DFT results

Formula, System, Method, Remark, Result
reaction Ru(chd)(CO)3* + O* → Ru(chd)(CO)2* + CO2* on Ru(10-15), "chd: 1,3-cyclohexadiene", harmonic transition-state theory on r²SCAN+rVV10//rev-vdW-DF2, "the same calculation in rev-vdW-DF2 missed its lab check on barriers; the barrier may be far too high, as the path may not begin at the reactant's lowest pose; only an estimate, as no saddle converged", "base-10 logarithm of the per-site forward rate constant in s⁻¹ at 200 °C and unit coverages -4.3; base-10 logarithm of the per-site forward rate constant in s⁻¹ at 300 °C and unit coverages -1.6; base-10 logarithm of the per-site forward rate constant in s⁻¹ at 400 °C and unit coverages 0.3; log10 of the reverse rate constant in s⁻¹ at 300 °C, per site at unit coverages -5.8"
conversion of adsorbed Hf(NH3)F3 to adsorbed Hf(NH2)(HF)F2 on the Hf/N-terminated HfN(100) surface, -, harmonic transition-state theory on rev-vdW-DF2, this method missed its lab check on barriers, log10 of the forward rate constant in s⁻¹ at 200 °C -4.6; log10 of the forward rate constant in s⁻¹ at 300 °C -1.5; log10 of the forward rate constant in s⁻¹ at 400 °C 0.7; log10 kr (s⁻¹) for the reverse reaction at 300 °C 12.0
reaction TaH2(NH2)Cp2* → TaH2Cp2* + NH2* on N-terminated ε-TaN(10-11), -, harmonic transition-state theory on rev-vdW-DF2, "this method missed its lab check on barriers; the barrier may be too low, as DFT didn't follow the whole path", log10 of the forward rate constant in s⁻¹ at 200 °C 2.4; log10 of the forward rate constant in s⁻¹ at 300 °C 4.4; log10 of the forward rate constant in s⁻¹ at 400 °C 5.8
reaction IrCl(CO)* → IrCl* + CO* on Si-terminated IrSi(011) (axes b < a < c) precovered with 2.5 Cl per nm², simulation cell of 1.57 nm² in the surface plane, harmonic transition-state theory on r²SCAN+rVV10//rev-vdW-DF2, the same calculation in rev-vdW-DF2 missed its lab check on clean surfaces' barriers; an adsorbed state may be short-lived, log10 of the forward rate constant in s⁻¹ at 200 °C 0.7; log10 of the forward rate constant in s⁻¹ at 300 °C 2.8; log10 of the forward rate constant in s⁻¹ at 400 °C 4.3
the reaction CH2CNHCH2* → CH2CNHCH* + H* on Ni(111), -, harmonic transition-state theory on rev-vdW-DF2, this method missed its lab check on barriers, "log10 of the forward rate constant in s⁻¹ at 200 °C 9.3; log10 of the forward rate constant in s⁻¹ at 300 °C 10.0; log10 of the forward rate constant in s⁻¹ at 400 °C 10.6; log10 of the reverse rate constant in s⁻¹ at 300 °C, per site at unit coverages 8.0"
C2H4* → CH2CH* + H* on Al/Ru-terminated RuAl(110), -, harmonic transition-state theory on RPBE//rev-vdW-DF2, -, "log10 of the forward rate constant in s⁻¹ at 200 °C 10.7; log10 of the forward rate constant in s⁻¹ at 300 °C 11.1; log10 of the forward rate constant in s⁻¹ at 400 °C 11.4; log10 of the reverse rate constant in s⁻¹ at 300 °C, per site at unit coverages 9.2; log10 γ at 300 °C, γ = reaction probability per gas-surface collision -0.4"
decomposition of Al(CH3)3* to Al(CH3)2* + CH3* on F-covered Al/Ir-terminated IrAl(110) at 9.8 F/nm², simulation cell of 1.02 nm² in the surface plane, harmonic transition-state theory on optB88-vdW//rev-vdW-DF2, "the same calculation in rev-vdW-DF2 missed its lab check on clean surfaces' barriers; the surface itself rearranges; the layer rearranges into a higher form than its reference, and a lower one may exist; an adsorbed state may be short-lived; it may split as it lands; the layer has a lower arrangement that the search missed; the search may have missed a lower arrangement of the layer; may include a further rebuilding of the surface; an earlier saddle may be higher", log10 of the forward rate constant in s⁻¹ at 200 °C 11.8; log10 of the forward rate constant in s⁻¹ at 300 °C 12.0; log10 of the forward rate constant in s⁻¹ at 400 °C 12.1
reaction Rh(acac)(cod)* + O* → Rh(cyclo[CCH2CH2CHCHCH2CH2CH])(acac)* + OH* on Rh(211) precovered with 7.9 O per nm², "1.78 nm² cell, acac: acetylacetonate, cod: 1,5-cyclooctadiene", harmonic transition-state theory on optB88-vdW//rev-vdW-DF2, "the same calculation in rev-vdW-DF2 missed its lab check on clean surfaces' barriers; the surface itself rearranges; the layer rearranges into a higher form than its reference, and a lower one may exist; the barrier may be too high, as the path starts above the reactants' lowest state; may be too fast, as any rise to the separated fragments isn't counted", base-10 logarithm of the per-site forward rate constant in s⁻¹ at 200 °C and unit coverages -10.2; base-10 logarithm of the per-site forward rate constant in s⁻¹ at 300 °C and unit coverages -6.1; base-10 logarithm of the per-site forward rate constant in s⁻¹ at 400 °C and unit coverages -3.3
reaction cyclo[CH(SiH3)CHCHCHCH]* → (Cp)* + SiH3* on Si-terminated Mo5Si3(110), -, harmonic transition-state theory on r²SCAN+rVV10//rev-vdW-DF2, the same calculation in rev-vdW-DF2 missed its lab check on barriers; it probably has a faster way to split, "log10 of the forward rate constant in s⁻¹ at 200 °C 1.5; log10 of the forward rate constant in s⁻¹ at 300 °C 3.6; log10 of the forward rate constant in s⁻¹ at 400 °C 5.2; log10 of the reverse rate constant in s⁻¹ at 300 °C, per site at unit coverages 0.5; log10 γ at 300 °C, γ = reaction probability per gas-surface collision 0.0"
cleavage of TaCl5* into TaCl4* + Cl* on an Al3Ta(110) slab terminated by Al and pre-covered by 5.0 C2H5 per nm², simulation cell of 1.4 nm² in the surface plane, harmonic transition-state theory on RPBE//rev-vdW-DF2, "the layer rearranges into a higher form than its reference, and a lower one may exist; no saddle was found on the path; may be too fast, as any rise to the separated fragments isn't counted; the reactant is unbound in this method, so this means little", log10 of the forward rate constant in s⁻¹ at 200 °C 2.2; log10 of the forward rate constant in s⁻¹ at 300 °C 4.4; log10 of the forward rate constant in s⁻¹ at 400 °C 5.9
SiH4_ads + Cl_ads → SiH3_ads + HCl_ads on the Si-terminated tetragonal WSi2(112) surface pre-covered by 8.0 chlorine atoms per square nanometre, simulation cell of 1.24 nm² in the surface plane, harmonic transition-state theory on optB88-vdW//rev-vdW-DF2, "the same calculation in rev-vdW-DF2 missed its lab check on clean surfaces' barriers; the surface itself rearranges; the layer rearranges into a lower form than its reference; the layer has a lower arrangement that the search missed; the barrier may be too high, as the path starts above the reactants' lowest state; the layer rearranges into a higher form than its reference, and a lower one may exist; may include a further rebuilding of the surface", base-10 logarithm of the per-site forward rate constant in s⁻¹ at 200 °C and unit coverages -12.0; base-10 logarithm of the per-site forward rate constant in s⁻¹ at 300 °C and unit coverages -7.9; base-10 logarithm of the per-site forward rate constant in s⁻¹ at 400 °C and unit coverages -5.0
reaction Ir(EtCp)(cod)* → Ir(EtCp)* + cod* on Ir(111) precovered with 3.7 CO per nm², "1.61 nm² cell, cod: 1,5-cyclooctadiene", harmonic transition-state theory on rev-vdW-DF2, "this method missed its lab check on clean surfaces' barriers; the barrier may be too high, as the path starts above the reactants' lowest state; a lower path, on which other bonds change too, may exist; DFT didn't follow the whole path; may be too fast, as any rise to the separated fragments isn't counted", "log10 of the forward rate constant in s⁻¹ at 200 °C -5.2; log10 of the forward rate constant in s⁻¹ at 300 °C -1.9; log10 of the forward rate constant in s⁻¹ at 400 °C 0.4; log10 of the reactive sticking coefficient at 300 °C, neglecting site blocking by the layer -8.0"
MoO2Br2* → MoOBr2* + O* on Mo(321) already carrying 12.6 × 10¹⁴ NH/cm², simulation cell of 1.11 nm² in the surface plane, harmonic transition-state theory on RPBE//rev-vdW-DF2, "it may split as it lands; a ligand has nearly left the adsorbed molecule; the barrier may be far too high, as the top wasn't joined to the reactant; no saddle, as the path falls straight to the products; may be too fast, as any rise to the separated fragments isn't counted", log10 of the forward rate constant in s⁻¹ at 200 °C 7.2; log10 of the forward rate constant in s⁻¹ at 300 °C 8.1; log10 of the forward rate constant in s⁻¹ at 400 °C 8.7
the reaction ZrF4* + SiCl3* → ZrF3* + SiCl3F* on Si-terminated ZrSi2(021) (axes c < a < b), -, harmonic transition-state theory on optB88-vdW//rev-vdW-DF2, the same calculation in rev-vdW-DF2 missed its lab check on barriers; further bonds break past the saddle, "base-10 logarithm of the per-site forward rate constant in s⁻¹ at 200 °C and unit coverages 1.2; base-10 logarithm of the per-site forward rate constant in s⁻¹ at 300 °C and unit coverages 3.3; base-10 logarithm of the per-site forward rate constant in s⁻¹ at 400 °C and unit coverages 4.8; log10 of the reverse rate constant in s⁻¹ at 300 °C, per site at unit coverages 10.1"
reaction of adsorbed TiBr4 with adsorbed SiCl3 to adsorbed TiBr3 and adsorbed SiBrCl3 on Si-terminated TiSi(210) (axes b < c < a), -, harmonic transition-state theory on RPBE//rev-vdW-DF2, "only an estimate, as no saddle converged", "base-10 logarithm of the per-site forward rate constant in s⁻¹ at 200 °C and unit coverages -1.3; base-10 logarithm of the per-site forward rate constant in s⁻¹ at 300 °C and unit coverages 1.1; base-10 logarithm of the per-site forward rate constant in s⁻¹ at 400 °C and unit coverages 2.7; log10 of the reverse rate constant in s⁻¹ at 300 °C, per site at unit coverages 6.9"
the reaction SiHCl3* → SiCl3* + H* on Si-terminated CoSi2(111) precovered with 1.8 PF3 per nm², 1.12 nm² cell, harmonic transition-state theory on rev-vdW-DF2, "this method missed its lab check on clean surfaces' barriers; DFT didn't follow the whole path; may be too fast, as any rise to the separated fragments isn't counted", "log10 of the forward rate constant in s⁻¹ at 200 °C 5.8; log10 of the forward rate constant in s⁻¹ at 300 °C 6.9; log10 of the forward rate constant in s⁻¹ at 400 °C 7.7; log10 of the reactive sticking coefficient at 300 °C, neglecting site blocking by the layer -5.2"